DFT results

Ga4 In3 O12 Sc1 (space group C2/m, no. 12) by MACE-MPA-0 (machine-learned potential) → formation energy per atom -2.11 eV per atom
C2 Y3 (space group P-3m1, no. 164) by DFT-HSE06 (remark: doubtful: it includes the strain energy of another functional's geometry) → formation energy per atom -0.41 eV per atom
Cs2ThI4Br2 (space group I4/mmm) by DFT-HSE06 → formation energy per atom -1.81 eV per atom
Br2 Se1 Sr2 (space group R-3m, no. 166), free-standing 2D crystal, 1-layer-thick film by DFT-r2SCAN (remark: doubtful: it includes the strain energy of another functional's geometry) → formation energy per atom -2.45 eV per atom